DFT results

Calculations on a (12$\bar{3}$4)-oriented intermetallic Sc$_3$CuGa$_2$ surface (P$\bar{3}$m1, no. 164) with r2SCAN (remark: perhaps lowered by a distortion) yield a surface formation energy of 1.5 J/m^2.
With r2SCAN, we obtain for the (110) face of MgP$_4$ (magnesium phosphide) (P2$_1$/c, no. 14) a surface formation energy of 0.8 J/m^2.
With r2SCAN, we obtain for the (110) surface of Al5Si (Cmmm) a surface formation energy of 0.9 J/m^2.
Calculations on the (201) surface of Si2C6H18S (C2/c) with r2SCAN yield a surface formation energy of 0.0 J/m^2.